First-principles data

CH4 adsorbed on Si-terminated Mo5Si3(110) | detailed balance with unit sticking on r²SCAN+rVV10//rev-vdW-DF2 (remark: the same calculation in rev-vdW-DF2 missed its lab check on binding energies) | log10 of the rate constant for desorption in s⁻¹ at 200 °C: 11.1 | log10 of the rate constant for desorption in s⁻¹ at 300 °C: 11.1 | log10 of the rate constant for desorption in s⁻¹ at 400 °C: 11.2
CH3C(CH3)O adsorbate on the N/Ti-terminated TiN(100) facet | detailed balance with unit sticking on optB88-vdW//rev-vdW-DF2 (remark: the same calculation in rev-vdW-DF2 missed its lab check on binding energies) | log10 of the rate constant for desorption in s⁻¹ at 200 °C: 6.7 | log10 of the rate constant for desorption in s⁻¹ at 300 °C: 8.7 | log10 of the rate constant for desorption in s⁻¹ at 400 °C: 10.1